Calculated properties

Formula; Symmetry; Method; Remark; Result
RbBa2TlI6 (rubidium barium thallium iodide); R3, no. 146; r2SCAN meta-GGA; -; "density 4.077 g/cm³; mean distance to the nearest neighbour 3.469 Å; lattice constant a 8.987 Å; lattice constant c 23.16 Å; mean distance from the Rb site to its 6 nearest neighbours 3.699 Å"
intermetallic HfBe2; P6/mmm, no. 191; PET-OMat-S (machine-learned potential); without LO-TO splitting; top optical phonon 619 cm⁻¹